{"compound": "silicon", "system": "Al–vacancy pair (V_Si–Al_Si), charge -1, spin 1, about D3d symmetry, nucleus: Si with 4 Si at 2.34 to 2.36 Å, 2.35 Å from the atom with the most spin, mean of 12 alike", "method": "HSE", "remark": "the ground state is unsure; the isotropic part lacks core polarization", "²⁹Si principal hyperfine coupling constant (smallest in magnitude) [MHz]": 0.05, "²⁹Si principal hyperfine coupling constant (intermediate in magnitude) [MHz]": 0.27, "largest-magnitude principal component of A(²⁹Si) [MHz]": -3.69}